r2SCAN meta-GGA predicts that an extra Ag atom in amorphous W2C (relaxed from the largest voids, mean over sites) (remark: a learned potential made the glass) has a Bader charge of Ag at its equilibrium site of -0.34 e, a Bader atomic volume of Ag in the relaxed resting position of 14.9 Å^3, a magnetic moment of Ag at rest of 0.0 μB and a minimum interatomic distance to Ag at its resting site of 2.32 Å.

r2SCAN meta-GGA predicts that Ag on Ru's site at the top of the slip by 1/3[-12-10] on (10-10) in Ru (P63/mmc) has a silver Bader net charge at the nearest site to the fault plane of -0.10 e, a distance between silver and its closest atom, for Ag on the site nearest the fault plane of 2.585 Å, a Bader charge of Ag far from the fault of -0.12 e, a dNN(Ag) far from the fault of 2.693 Å and a relaxation volume far from the fault of 3.1 Å^3.

r2SCAN meta-GGA predicts that Ag diffusion by exchange with a vacancy in TiSi2 (Fddd, no. 70) (Ti-site substitutional–vacancy pair, vacancy also on the Ti site, a shortest and c longest axis) has a q_Bader(Ag) at the transition state of -0.36 e, a μ(Ag) at the transition state of 0.0 μB, a relaxation volume ΔV_rel at the transition state of 10.2 Å^3, a closest Ag-Si contact in the saddle-point configuration of 2.49 Å and a closest Ag-Ti contact in the saddle-point configuration of 2.99 Å.

r2SCAN meta-GGA gives migration of the Ag interstitial in TaSi2 (P6_222, no. 180) a net atomic charge of Ag from Bader analysis, lowest-energy state of -1.71 e, a μ(Ag) in the lowest-energy state of 0.0 μB, a relaxation volume in the lowest-energy state of 25.9 Å^3, a minimum Ag-Si distance in the ground state of 2.25 Å and a minimum Ag-Ta distance in the ground state of 2.73 Å.

r2SCAN meta-GGA gives interstitial Ag in amorphous Ta50Si20N30 (starting positions at the largest voids, after relaxation, mean over sites) (remark: a learned potential made the glass) a Bader charge of Ag at its equilibrium site of -0.64 e, a Bader atomic volume of Ag in the relaxed resting position of 18.3 Å^3, a magnetic moment of Ag at rest of 0.0 μB and a minimum interatomic distance to Ag at its resting site of 2.42 Å.

r2SCAN meta-GGA gives interstitial Ag in amorphous Ta36Si14N50 (starting positions at the largest voids, after relaxation, mean over sites) (remark: a learned potential made the glass) a net Bader charge on Ag at the saddle point of the lowest-barrier jump of 0.29 e, an atoms-in-molecules (AIM) volume of Ag at the saddle of the easiest diffusion jump of 16.9 Å^3, a local magnetic moment of Ag at the transition state of the lowest-barrier jump of 0.0 μB and a nearest-neighbor distance of Ag at the saddle point of the lowest-barrier hop of 2.16 Å.

r2SCAN meta-GGA gives interstitial Ag in amorphous TiSi (starting positions at the largest voids, after relaxation, mean over sites) (remark: a learned potential made the glass) a Bader charge of Ag at its equilibrium site of -0.81 e, a Bader atomic volume of Ag in the relaxed resting position of 18.4 Å^3, a magnetic moment of Ag at rest of 0.0 μB and a minimum interatomic distance to Ag at its resting site of 2.39 Å.

r²SCAN+rVV10 gives Ag/h-BN free-standing monolayer with a pentagon-heptagon grain boundary, tilt angle 21.8°, homoelemental B-B bonds (one Ag atom) (initial adsorption site, atom arriving from below) a net atomic charge of Ag from Bader analysis of 0.04 e, a Hirshfeld spin population of Ag, N↑ − N↓ of 0.75 μB, a net spin magnetization of 1 μB and a closest Ag–B distance of 2.59 Å.

r2SCAN meta-GGA gives Ag migration by the interstitial mechanism in Ta2C (P-3m1) a q_Bader(Ag) at the transition state of -0.91 e, a μ(Ag) at the transition state of 0.0 μB, a relaxation volume ΔV_rel at the transition state of 27.3 Å^3, a closest Ag-Ta contact in the saddle-point configuration of 2.21 Å and a closest Ag-C contact in the saddle-point configuration of 2.83 Å.

r2SCAN meta-GGA gives Ag substituting for N in NNb2 (P-31m) (the lowest of the inequivalent sites) a q_Bader(Ag) of -1.32 e, a μ(Ag) of 0.0 μB, a defect relaxation volume of 21.4 Å^3, a nearest Ag–Nb separation of 2.52 Å and a nearest Ag–N separation of 3.15 Å.

r2SCAN meta-GGA gives Ag substituting for Zn at the (111) coherent twin boundary in ZnSe (F-43m, no. 216) (rotational twin, defect charge q = -1) a silver Bader net charge at the nearest site to the fault plane of 0.30 e, a distance between silver and its closest atom, for Ag on the site nearest the fault plane of 2.594 Å, a Bader charge of Ag far from the fault of 0.30 e and a dNN(Ag) far from the fault of 2.591 Å.

r²SCAN+rVV10 predicts that Ag adatom on free-standing 1L 1H-MoSe2 with a V_Mo + 3V_Se defect complex of adjacent sites, cut from the upper face (at its adsorption site for approach from above) has a net atomic charge of Ag from Bader analysis of 0.13 e, a Hirshfeld spin population of Ag, N↑ − N↓ of 0.02 μB, a net spin magnetization of 1 μB, a closest Ag–Se distance of 2.64 Å and a closest Ag–Mo distance of 2.73 Å.

r²SCAN+rVV10 gives Ag adatom on free-standing 1L 1H-MoS2 with a V_Mo + 3V_S defect complex of adjacent sites, cut from the upper face (initial adsorption site, atom arriving from below) a net atomic charge of Ag from Bader analysis of 0.26 e, a Hirshfeld spin population of Ag, N↑ − N↓ of 0.03 μB, a net spin magnetization of 1 μB, a closest Ag–S distance of 2.63 Å and a closest Ag–Mo distance of 2.79 Å.

r2SCAN meta-GGA gives interstitial Ag in amorphous Cu50Ta50 (starting positions at the largest voids, after relaxation, mean over sites) (remark: a learned potential made the glass) a Bader charge of Ag at its equilibrium site of -0.57 e, a Bader atomic volume of Ag in the relaxed resting position of 17.3 Å^3, a magnetic moment of Ag at rest of 0.0 μB and a minimum interatomic distance to Ag at its resting site of 2.55 Å.

r²SCAN+rVV10 predicts that one Ag atom on free-standing graphene with a single C vacancy under 4% biaxial tensile strain (relaxed adsorption geometry) has a net atomic charge of Ag from Bader analysis of 0.51 e and a closest Ag–C distance of 2.10 Å.

r2SCAN meta-GGA gives an Ag interstitial defect (Ag_i) in TiN (Fm-3m, no. 225) a q_Bader(Ag) of 0.30 e, a μ(Ag) of 0.0 μB, a defect relaxation volume of 27.4 Å^3, a nearest Ag–N separation of 2.07 Å and a nearest Ag–Ti separation of 2.29 Å.